{"compound": "Cu", "space_group": "Fm-3m", "method": "DFT-HSE06", "electronic DOS in a window of about ±0.2 eV centered on the Fermi energy [states/eV per atom]": 0.223, "Fermi velocity averaged over the Fermi surface [10⁵ m/s]": 14.84}
{"compound": "ScNi5", "space_group": "F-43m", "system": "+1.6% biaxial strain in the (111) plane, other dimensions held", "method": "DFT (LDA)", "electronic DOS in a window of about ±0.2 eV centered on the Fermi energy [states/eV per atom]": 1.425, "E_strain [meV/atom]": 8.233, "mean in-plane normal stress in the tension-positive convention [GPa]": 6.869}
{"compound": "AlLaZnIn2", "space_group": "I-4m2", "system": "on the lattice of MgLaZnIn2", "method": "DFT-r2SCAN", "electronic DOS in a window of about ±0.2 eV centered on the Fermi energy [states/eV per atom]": 0.447, "unscreened plasma energy averaged over polarisation directions [eV]": 3.493, "basal-plane Drude plasma energy ħω_p [eV]": 3.473, "c-axis unscreened plasma energy [eV]": 3.533, "orientation-averaged ρλ product [10⁻¹⁶ Ω m²]": 23.71, "ρλ perpendicular to the c-axis [10⁻¹⁶ Ω m²]": 24.67}
{"compound": "TiNb", "space_group": "Fd-3m", "method": "LDA (VWN)", "electronic DOS in a window of about ±0.2 eV centered on the Fermi energy [states/eV per atom]": 2.017, "Fermi velocity averaged over the Fermi surface [10⁵ m/s]": 3.272}
{"compound": "Ti4GePN2", "space_group": "P-6m2", "system": "on the lattice of V4GePN2", "method": "r2SCAN+rVV10", "electronic DOS in a window of about ±0.2 eV centered on the Fermi energy [states/eV per atom]": 0.390}
{"compound": "Cr3Si-type Mo3Sn", "system": "-1.6% biaxial strain in the (110) plane", "method": "DFT-HSE06", "electronic DOS in a window of about ±0.2 eV centered on the Fermi energy [states/eV per atom]": 0.465, "E_strain [meV/atom]": 11.09, "mean in-plane normal stress in the tension-positive convention [GPa]": -6.900}
{"compound": "Sr4As2N", "space_group": "I4/mmm", "method": "HISS", "remark": "doubtful: the average over energy may be far from the value at the Fermi level itself, and can even change the other way", "electronic DOS in a window of about ±0.2 eV centered on the Fermi energy [states/eV per atom]": 0.556}
{"compound": "Pt2ZrS3Se3", "space_group": "P3m1", "system": "at 2 GPa", "method": "rVV10", "electronic DOS in a window of about ±0.2 eV centered on the Fermi energy [states/eV per atom]": 0.128}
{"compound": "Ge3C", "space_group": "R-3m", "system": "on the lattice of Si3C", "method": "BEEF-vdW", "electronic DOS in a window of about ±0.2 eV centered on the Fermi energy [states/eV per atom]": 0.172}
{"compound": "TaPt2", "space_group": "Immm", "method": "TM", "electronic DOS in a window of about ±0.2 eV centered on the Fermi energy [states/eV per atom]": 0.512, "Fermi velocity averaged over the Fermi surface [10⁵ m/s]": 6.161}
{"compound": "W2Ru", "space_group": "P4/mmm", "method": "HSE12", "electronic DOS in a window of about ±0.2 eV centered on the Fermi energy [states/eV per atom]": 0.708}
{"compound": "bct Sn", "space_group": "I4/mmm", "method": "rSCAN", "electronic DOS in a window of about ±0.2 eV centered on the Fermi energy [states/eV per atom]": 0.524, "Fermi velocity averaged over the Fermi surface [10⁵ m/s]": 15.52}
{"compound": "ZrNiSi2", "space_group": "P4/nmm", "system": "on the lattice of TiNiSi2", "method": "DFT-r2SCAN", "electronic DOS in a window of about ±0.2 eV centered on the Fermi energy [states/eV per atom]": 0.543}
{"compound": "Fe5Ir", "space_group": "C2/m", "method": "DFT-PBEsol", "electronic DOS in a window of about ±0.2 eV centered on the Fermi energy [states/eV per atom]": 0.878, "electron spin polarization in an energy window around E_F [%]": 12.31, "max. atomic spin moment m_s [μB]": 2.533}
{"compound": "Cu5Ge", "space_group": "R32", "method": "DFT-PBEsol", "electronic DOS in a window of about ±0.2 eV centered on the Fermi energy [states/eV per atom]": 0.279}
{"compound": "TaSn", "space_group": "P213", "method": "DFT (LDA)", "electronic DOS in a window of about ±0.2 eV centered on the Fermi energy [states/eV per atom]": 0.368}
{"compound": "Ba2Zn2SiAl", "space_group": "P-6m2", "method": "DFT-r2SCAN", "electronic DOS in a window of about ±0.2 eV centered on the Fermi energy [states/eV per atom]": 0.523, "unscreened plasma energy averaged over polarisation directions [eV]": 3.285, "basal-plane Drude plasma energy ħω_p [eV]": 4.011, "c-axis unscreened plasma energy [eV]": 0.441, "orientation-averaged ρλ product [10⁻¹⁶ Ω m²]": 27.44, "ρλ perpendicular to the c-axis [10⁻¹⁶ Ω m²]": 18.63}
{"compound": "VCrW", "space_group": "I4mm", "method": "DFT-PBEsol", "electronic DOS in a window of about ±0.2 eV centered on the Fermi energy [states/eV per atom]": 0.469, "Fermi velocity averaged over the Fermi surface [10⁵ m/s]": 6.211, "G_VRH [GPa]": 112.0, "Young's modulus (Voigt–Reuss–Hill average) [GPa]": 294.9, "elastic modulus C11 [GPa]": 473.7, "elastic modulus C12 [GPa]": 158.4}
{"compound": "Zr4N", "space_group": "Pm-3m", "method": "LAK", "electronic DOS in a window of about ±0.2 eV centered on the Fermi energy [states/eV per atom]": 0.839}
{"compound": "WNiCu2", "space_group": "P4mm", "method": "HISS", "electronic DOS in a window of about ±0.2 eV centered on the Fermi energy [states/eV per atom]": 0.488, "Fermi velocity averaged over the Fermi surface [10⁵ m/s]": 5.337}
{"compound": "BaCuAlSi2", "space_group": "I-4m2", "method": "N12-SX", "electronic DOS in a window of about ±0.2 eV centered on the Fermi energy [states/eV per atom]": 0.144}
{"compound": "Ti2TaMo3", "space_group": "Cmm2", "method": "DFT-r2SCAN", "electronic DOS in a window of about ±0.2 eV centered on the Fermi energy [states/eV per atom]": 1.167, "unscreened plasma energy averaged over polarisation directions [eV]": 5.705, "orientation-averaged ρλ product [10⁻¹⁶ Ω m²]": 7.041}
{"compound": "LaZn2GaAl", "space_group": "Imm2", "method": "DFT-r2SCAN", "electronic DOS in a window of about ±0.2 eV centered on the Fermi energy [states/eV per atom]": 0.277, "unscreened plasma energy averaged over polarisation directions [eV]": 4.575, "orientation-averaged ρλ product [10⁻¹⁶ Ω m²]": 18.34}
{"compound": "SrCu2P", "space_group": "I-4m2", "method": "DFT-PBEsol", "electronic DOS in a window of about ±0.2 eV centered on the Fermi energy [states/eV per atom]": 0.484, "Fermi velocity averaged over the Fermi surface [10⁵ m/s]": 3.967, "G_VRH [GPa]": 31.75, "Young's modulus (Voigt–Reuss–Hill average) [GPa]": 83.50, "elastic modulus C11 [GPa]": 160.2, "elastic modulus C12 [GPa]": 33.47}
{"compound": "AuPAs", "space_group": "P3m1", "method": "r2SCAN+SOC", "electronic DOS in a window of about ±0.2 eV centered on the Fermi energy [states/eV per atom]": 0.378}
{"compound": "Sc5SbBi4", "space_group": "Immm", "method": "vdW-DF3-opt1", "electronic DOS in a window of about ±0.2 eV centered on the Fermi energy [states/eV per atom]": 0.197}
{"compound": "Ta2NbB6", "space_group": "P6/mmm", "method": "DFT-HSE06", "electronic DOS in a window of about ±0.2 eV centered on the Fermi energy [states/eV per atom]": 0.279}
{"compound": "Ca2O5I", "space_group": "C2", "method": "DFT-r2SCAN", "electronic DOS in a window of about ±0.2 eV centered on the Fermi energy [states/eV per atom]": 0.364}
{"compound": "Hf2WSe2Te4", "space_group": "P3m1", "method": "r2SCAN+rVV10", "electronic DOS in a window of about ±0.2 eV centered on the Fermi energy [states/eV per atom]": 0.260}
{"compound": "ScPdCuGe2", "space_group": "I-4m2", "system": "-3.6% biaxial strain in the (001) plane, other dimensions held", "method": "r2SCAN+D3(BJ)-ATM", "electronic DOS in a window of about ±0.2 eV centered on the Fermi energy [states/eV per atom]": 0.331, "E_strain [meV/atom]": 38.15, "mean in-plane normal stress in the tension-positive convention [GPa]": -11.40}
{"compound": "MgTiZn6", "space_group": "P4/mmm", "method": "MS-B86bl", "electronic DOS in a window of about ±0.2 eV centered on the Fermi energy [states/eV per atom]": 0.586}
{"compound": "Nb4Mo3Ru", "space_group": "Pmmm", "method": "WC", "electronic DOS in a window of about ±0.2 eV centered on the Fermi energy [states/eV per atom]": 0.594}